Computed values

| formula | symmetry | case | measured | method | remark | result |
|---|---|---|---|---|---|---|
| NbCrB2 | Pm | - | - | TASK | - | DOS within ~0.4 eV of E_F 0.462 states/eV per atom |
| Pt6MnMg5 | Immm, orthorhombic | (001) facet, 12.4 Å film | - | r²SCAN | - | surface formation energy 1.57 J/m² |
| Zr3Se4Te2 | - | S dopant on a Te site in a sheet, 16.7% S | - | HSE06 | - | valence band maximum below the vacuum level 5.55 eV |
| Cu2Mg | P63/mmc, hexagonal | (10-10) facet, 4.3 Å film | - | r2SCAN+D3(BJ)-ATM | - | surface formation energy 1.50 J/m² |
| tetragonal SiS2 | I-42d | - | SiS2 (Ibam): formation enthalpy = -250.6 kJ/mol (298 K) | revTPSS | - | formation energy -0.67 eV/atom |
| YZnRhGe2 | I-4m2 | (100) surface, 4.0 Å film | - | HSE06 | - | work function Φ 3.98 eV |
| Ga2NiCa | Cmcm, orthorhombic | - | - | r2SCAN+rVV10 | - | DOS within ~0.2 eV of E_F 0.434 states/eV per atom |
| Bi3Sb3S4Te5 | P1, triclinic | nanosheet, 2 layers | - | r2SCAN+D3(BJ) | - | average distance from each atom to its closest neighbor 2.817 angstrom; distance between the outermost atomic planes 17.28 angstrom; mean interlayer spacing ⟨d⟩ 10.03 angstrom |
| AlW2Nb | Immm, orthorhombic | - | - | HISS | doubtful: it relaxed to a cell whose proportions differ from the given one's by over 8% | cell volume per atom 16.1 Å3/atom |
| ordered Si0.5Sn0.5 | I213, cubic | (001) facet, 3.6 Å film, hydrogen-capped | - | HSEsol | - | valence band maximum below the vacuum level 5.11 eV |
| Ga2Te3Se2 | C2/m, monoclinic | - | - | PET-OMAD-S+D3(BJ) (machine-learned potential) | - | cell volume per atom 25.6 Å3/atom |
| NiCoRh8 | P2/m, monoclinic | - | - | PBEsol+SOC | - | DOS within ~0.4 eV of E_F 1.383 states/eV per atom; largest local spin magnetic moment μ_spin 1.730 μB; magnitude of the largest atomic orbital magnetic moment 0.084 μB; energy of mixing ΔE_mix (reference states: Rh4Co and Rh4Ni, both in space group R-3m) 0.331 meV atom⁻¹ |
| Sc3GeN | Cmcm | - | - | LDA | - | DOS within ~0.4 eV of E_F 0.726 states/eV per atom |
| IrAl2O6 | P42/mnm | neutral Al-on-Ir antisite, 36-atom cell, from the pure elements | - | rMS-RPBEl | doubtful: it includes the strain energy of another functional's geometry | formation energy -3.54 eV |
| CuC4N2H4Cl2 | - | neutral C on the N site in a sheet, 26-atom cell | - | PBEsol | - | calculated largest eigenvalue gap in the neighborhood of the Fermi level 0.982 eV; calculated energy gap between occupied and unoccupied states 0.649 eV |
| Na3InSb2 | P21/c | - | - | r2SCANh | - | calculated largest eigenvalue gap in the neighborhood of the Fermi level 1.109 eV; calculated energy gap between occupied and unoccupied states 1.109 eV |
| TaBiBa2O6 | R-3, rhombohedral | Mo dopant on a Bi site, 1 in 4 | - | BLYP | - | total magnetization of the cell 3 μB; largest local spin magnetic moment μ_spin 2.216 μB |
| InPd2Ag4Sb | Immm, orthorhombic | - | - | r²SCAN | doubtful: the cell and its end members may not have kept one structure | energy of mixing ΔE_mix (reference states: Ag6InSb and Pd6InSb, both in space group I4/mmm) -32.98 meV atom⁻¹ |
| ZrSnS4 | C2/m | sheet, 2 layers | - | rVV10 | - | cleavage energy 0.38 J/m² |
| Ta2Nb3C2N3 | P3m1 | Se substituting for C (next to 6 Ta), 1 in 8 | - | mBEEF | - | DOS within ~0.4 eV of E_F 0.390 states/eV per atom |
| Sn4AuNi2 | R-3m, rhombohedral | (11-20) facet, 8.4 Å film | - | PBEsol | - | DOS within ~0.2 eV of E_F 0.625 states/eV per atom |
| Sc4RuCu2Ga | R-3m | Si substituting for Ga, 1 in 4 | - | r²SCAN | - | unit-cell parameter a 4.588 angstrom; c lattice constant 22.61 angstrom; mean dopant-site bond length (CN = 14) 3.025 angstrom; change in cell volume per atom -0.385 % |
| ZrSnS2Se2 | Cc | neutral Se vacancy (next to 2 Sn and 1 Zr), 24-atom cell | - | LDA | - | calculated energy gap between occupied and unoccupied states 0.000 eV |
| C15 Co2Ti | - | Zn dopant on a Ti site, 1 in 8 | - | MS1 | doubtful: it includes the strain energy of another functional's geometry | energy of substitution 1.12 eV |
| Ti3Ru | Cmcm | (010) surface, 8.8 Å film | - | PBEsol | - | DOS within ~0.2 eV of E_F 1.147 states/eV per atom |
| ZrBrCl | - | Se substituting for Cl in a sheet, 25% Se | - | r²SCAN | - | total magnetization of the cell 1 μB; largest local spin magnetic moment μ_spin 0.508 μB |
| TaTi4Hf3N8 | R-3m, rhombohedral | neutral Ti-site vacancy (site 2 of 2), 32-atom cell, from the pure elements | - | r²SCAN | - | formation energy 2.55 eV |
| Ir2Zr2La | I4/mmm, tetragonal | - | - | PBEsol | - | incompressibility 136 GPa |
| Ga3Au4Ba2Sb | P-4m2, tetragonal | Ge dopant on a Sb site, 1 in 4 | - | r²SCAN | - | DOS within ~0.4 eV of E_F 0.456 states/eV per atom |
| MnGeSe4 | P2/m, monoclinic | - | - | r2SCAN+rVV10 | - | unit-cell parameter a 6.256 angstrom; unit-cell parameter b 3.544 angstrom; c lattice constant 6.349 angstrom; mass per unit volume 5.537 g cm⁻³; average distance from each atom to its closest neighbor 2.491 angstrom; conventional-cell β 109.1 degrees |
| Cs2HgF4 | I4/mmm | (001) surface, 7.1 Å film | - | N12-SX | - | calculated smallest direct gap 5.082 eV |
| CsSn2Br5 | Fmmm | - | - | r²SCAN | - | unit-cell parameter a 12.13 angstrom; unit-cell parameter b 12.13 angstrom; c lattice constant 15.65 angstrom |